DFT results

| Crystal | Space group | Theory | Hyperbolic bandwidth [eV] | Absorptive part ε_2 of the interband dielectric function averaged from 800 to 2500 nm |
|---|---|---|---|---|
| AuRhSc2 | P4/mmm, tetragonal | r2SCAN | 0.00 | 16 |
| Ag2Mg9Ca | I4_1/amd, tetragonal | r2SCAN | 0.00 | 58 |
| CuNiLa | P-6m2, hexagonal | r2SCAN | 0.00 | 35 |
| Al4Ag4Y3 | Immm, orthorhombic | r2SCAN | 0.00 | 35 |
| Ti4C2SbTe | P-6m2, hexagonal | r2SCAN | 0.00 | 37 |
| Al4Tb | Imma, orthorhombic | r2SCAN | 0.00 | 54 |
| PtRuSc2 | P4/mmm, tetragonal | r2SCAN | 0.00 | 41 |
| RhMn3V4 | P4/mmm, tetragonal | r2SCAN | 0.00 | 40 |
| Zn7Ag2Mg3 | R-3m, rhombohedral | r2SCAN | 0.00 | 73 |
| Sn5Ga2Ca4 | P2/m, monoclinic | r2SCAN | 0.00 | 49 |
| AgPd2Te6 | C2/m | r²SCAN+rVV10 | 0.00 | 39 |
| Zn4Cu8Ca | I4/mmm, tetragonal | r2SCAN | 0.00 | 48 |
| Pd7Zr | I4/mmm, tetragonal | r2SCAN | 0.00 | 37 |
| La6CoRu | R-3 | r2SCAN | 0.00 | 41 |
| NiSrSb | P-6m2, hexagonal | r²SCAN+rVV10 | 0.34 | 13 |
| La2Y2O | P4/mmm | r²SCAN+rVV10 | 0.00 | 37 |